F on O's site next to Si on Hf's site in monoclinic HfO2 (space group P21/c) (in its lowest form at each charge) was studied in r2SCAN (remark: the supercell may bias an open shell's anisotropy; not checked against measurements), where its biaxial strain coefficient of the formation energy, (001) plane, tensile strain positive, charge state q = 0 equals 30 meV/% and its strain coefficient of the formation energy for uniaxial stress along [100], tension positive, charge state q = 0 equals -16 meV/%. An oxygen self-interstitial adjacent to a magnesium atom occupying a zinc lattice site in GaInO4Zn (space group P2/m) (with its cations ordered, in its lowest form at each charge) was studied in DD-r2SCAN (remark: the supercell may bias an open shell's anisotropy; not checked against measurements), where its change in formation energy per unit tensile biaxial strain in the (001) plane for charge state +1 with the Fermi level at the valence band maximum equals -17 meV/% and its strain sensitivity of the charged-state formation energy at the VBM, q = +1, uniaxial tensile stress along [100], signed per unit tensile strain equals -15 meV/%. An oxygen atom occupying a nitrogen lattice site adjacent to a carbon atom occupying a nitrogen lattice site in β-N4Si3 (in its lowest form at each charge) was studied in r2SCAN (remark: the pair may not be bound; the supercell may bias an open shell's anisotropy; not checked against measurements), where its change in formation energy per unit tensile biaxial strain in the (001) plane for charge state +1 with the Fermi level at the valence band maximum equals -46 meV/%, its strain derivative of the defect formation energy for uniaxial stress along [100] (tensile strain positive), charge state +1, EF at the VBM, minimum over defect orientations equals -29 meV/% and its max ∂E_form/∂ε for [100] uniaxial stress, tension positive, maximum taken over orientations, charge state q = +1, εF = VBM equals 6 meV/%. Within DD-r2SCAN, a silver atom occupying a magnesium lattice site in MgO (in its lowest form at each charge) (remark: the supercell may bias an open shell's anisotropy; not checked against measurements) is found to have a (dE_f/dε_∥)_min over orientations, (001) biaxial strain, tension positive, q = 0 of -161 meV/%, an upper bound over defect orientations of the formation energy change per unit tensile biaxial strain in the (001) plane, defect charge 0 of -35 meV/%, a dE_f/dε for uniaxial stress ∥ [110] (ε > 0 in tension, q = 0, min. over orientations) of -75 meV/% and a dE_f/dε for uniaxial stress ∥ [110] (ε > 0 in tension, q = 0, max. over orientations) of -17 meV/%. Within HSE06, a palladium atom occupying a gallium lattice site in beta-Ga2O3 (in its lowest form at each charge) (remark: the supercell may bias an open shell's anisotropy; not checked against measurements) is found to have a change in formation energy per unit tensile biaxial strain in the (001) plane for charge state -1 with the Fermi level at the valence band maximum of -157 meV/% and a strain sensitivity of the charged-state formation energy at the VBM, q = -1, uniaxial tensile stress along [100], signed per unit tensile strain of -35 meV/%. Within r2SCAN, an aluminum atom occupying an indium lattice site in cubic In2O3 (in its lowest form at each charge) (remark: the supercell may bias an open shell's anisotropy; not checked against measurements) is found to have a minimum dE_f/dε over defect orientations for biaxial tensile strain in the (001) plane, q = +1, EF at the VBM of 96 meV/%, a (dE_f/dε_∥)_max over orientations, (001) biaxial strain, tension positive, q = +1, EF = E_VBM of 127 meV/%, a strain derivative of the defect formation energy for uniaxial stress along [110] (tensile strain positive), charge state +1, EF at the VBM, minimum over defect orientations of 17 meV/% and a max ∂E_form/∂ε for [110] uniaxial stress, tension positive, maximum taken over orientations, charge state q = +1, εF = VBM of 69 meV/%. A platinum atom occupying a silicon lattice site in α-quartz O2Si (in its lowest form at each charge) was studied in HSE06 (remark: the supercell may bias an open shell's anisotropy; not checked against measurements), where its biaxial strain coefficient of the formation energy, (001) plane, tensile strain positive, charge state q = 0 equals -53 meV/%, its dE_f/dε for uniaxial stress ∥ [100] (ε > 0 in tension, q = 0, min. over orientations) equals -47 meV/% and its dE_f/dε for uniaxial stress ∥ [100] (ε > 0 in tension, q = 0, max. over orientations) equals 13 meV/%. A fluorine atom occupying an oxygen lattice site adjacent to an aluminum atom occupying a tin lattice site in cassiterite (O2Sn) (in its lowest form at each charge) was studied in DD-r2SCAN (remark: the supercell may bias an open shell's anisotropy; not checked against measurements), where its change in formation energy per unit tensile biaxial strain in the (001) plane for charge state +1 with the Fermi level at the valence band maximum equals 78 meV/% and its strain sensitivity of the charged-state formation energy at the VBM, q = +1, uniaxial tensile stress along [100], signed per unit tensile strain equals 16 meV/%. A zinc atom occupying a silicon lattice site in sinoite (N2OSi2) (in its lowest form at each charge) was studied in HSEsol (remark: the supercell may bias an open shell's anisotropy; not checked against measurements), where its change in formation energy per unit tensile biaxial strain in the (001) plane for charge state -1 with the Fermi level at the valence band maximum equals -160 meV/% and its strain sensitivity of the charged-state formation energy at the VBM, q = -1, uniaxial tensile stress along [100], signed per unit tensile strain equals -102 meV/%. Within DD-r2SCAN, a silicon vacancy defect in zircon (O4SiZr) (in its lowest form at each charge) (remark: the same atoms are lower as another defect; a doubtful state; the supercell may bias an open shell's anisotropy; not checked against measurements) is found to have a biaxial strain coefficient of the formation energy, (001) plane, tensile strain positive, charge state q = 0 of -116 meV/%, a dE_f/dε for uniaxial stress ∥ [100] (ε > 0 in tension, q = 0, min. over orientations) of -65 meV/% and a dE_f/dε for uniaxial stress ∥ [100] (ε > 0 in tension, q = 0, max. over orientations) of -45 meV/%. Within DD-r2SCAN, a palladium atom occupying a zirconium lattice site in m-O2Zr (in its lowest form at each charge) (remark: the supercell may bias an open shell's anisotropy; not checked against measurements) is found to have a change in formation energy per unit tensile biaxial strain in the (001) plane for charge state -1 with the Fermi level at the valence band maximum of -36 meV/% and a strain sensitivity of the charged-state formation energy at the VBM, q = -1, uniaxial tensile stress along [100], signed per unit tensile strain of -71 meV/%. Within HSE06, a hafnium vacancy defect adjacent to a tungsten atom occupying a hafnium lattice site in ordered Hf0.5Zr0.5O2 (space group Pc) (an ordered alloy, in its lowest form at each charge) (remark: the supercell may bias an open shell's anisotropy; not checked against measurements) is found to have a change in formation energy per unit tensile biaxial strain in the (001) plane for charge state -3 with the Fermi level at the valence band maximum of -48 meV/% and a strain sensitivity of the charged-state formation energy at the VBM, q = -3, uniaxial tensile stress along [100], signed per unit tensile strain of 39 meV/%. Mg on Al's site in alpha-Al2O3 (space group R-3c) (in its lowest form at each charge) was studied in HSE06 (remark: the supercell may bias an open shell's anisotropy; not checked against measurements), where its biaxial strain coefficient of the formation energy, (001) plane, tensile strain positive, charge state q = 0 equals -158 meV/%, its dE_f/dε for uniaxial stress ∥ [100] (ε > 0 in tension, q = 0, min. over orientations) equals -61 meV/% and its dE_f/dε for uniaxial stress ∥ [100] (ε > 0 in tension, q = 0, max. over orientations) equals -53 meV/%. Within HSE06, a manganese atom occupying an yttrium lattice site in cubic O3Y2 (space group Ia-3) (in its lowest form at each charge) (remark: the supercell may bias an open shell's anisotropy; not checked against measurements) is found to have a change in formation energy per unit tensile biaxial strain in the (001) plane for charge state -1 with the Fermi level at the valence band maximum of 24 meV/%, a strain derivative of the defect formation energy for uniaxial stress along [110] (tensile strain positive), charge state -1, EF at the VBM, minimum over defect orientations of -3 meV/% and a max ∂E_form/∂ε for [110] uniaxial stress, tension positive, maximum taken over orientations, charge state q = -1, εF = VBM of 22 meV/%. Within HSEsol, an oxygen vacancy defect adjacent to a boron atom occupying a silicon lattice site in zircon-type HfO4Si (in its lowest form at each charge) (remark: the supercell may bias an open shell's anisotropy; not checked against measurements) is found to have a biaxial strain coefficient of the formation energy, (001) plane, tensile strain positive, charge state q = 0 of 70 meV/%, a dE_f/dε for uniaxial stress ∥ [100] (ε > 0 in tension, q = 0, min. over orientations) of 19 meV/% and a dE_f/dε for uniaxial stress ∥ [100] (ε > 0 in tension, q = 0, max. over orientations) of 47 meV/%. An aluminum atom occupying a scandium lattice site in cubic O3Sc2 (space group Ia-3) (in its lowest form at each charge) was studied in DD-r2SCAN (remark: the supercell may bias an open shell's anisotropy; not checked against measurements), where its minimum dE_f/dε over defect orientations for biaxial tensile strain in the (001) plane, q = +1, EF at the VBM equals 52 meV/%, its (dE_f/dε_∥)_max over orientations, (001) biaxial strain, tension positive, q = +1, EF = E_VBM equals 107 meV/%, its strain derivative of the defect formation energy for uniaxial stress along [110] (tensile strain positive), charge state +1, EF at the VBM, minimum over defect orientations equals 9 meV/% and its max ∂E_form/∂ε for [110] uniaxial stress, tension positive, maximum taken over orientations, charge state q = +1, εF = VBM equals 51 meV/%. A carbon atom occupying an oxygen lattice site in hexagonal La2O3 (in its lowest form at each charge) was studied in DD-r2SCAN (remark: the supercell may bias an open shell's anisotropy; not checked against measurements), where its change in formation energy per unit tensile biaxial strain in the (001) plane for charge state -1 with the Fermi level at the valence band maximum equals -54 meV/% and its strain sensitivity of the charged-state formation energy at the VBM, q = -1, uniaxial tensile stress along [100], signed per unit tensile strain equals -10 meV/%.